r²SCAN+rVV10 run on Cs2Pb3S4 [C2/c] finished: heat of formation = -0.90 eV/atom
PBE run on B6RuSc2 [P6/mmm] finished: heat of formation = -0.64 eV/atom
r²SCAN+U run on CoI4Rb2 [P2_1/m] finished: heat of formation = -1.16 eV/atom
r²SCAN0 run on LiBaAlF6 [F-43m] finished: heat of formation = -3.94 eV/atom
r²SCAN+U run on CrGeMnO6 [Amm2] finished: heat of formation = -1.93 eV/atom
PBE run on thortveitite-type As2Cd2O7 finished: heat of formation = -1.22 eV/atom
r²SCAN+U run on ordered Ba0.25Sr0.75CoO3 [Pmm2] finished: heat of formation = -1.93 eV/atom
r²SCAN run on Cs2F6NaV [R-3m] finished: heat of formation = -3.21 eV/atom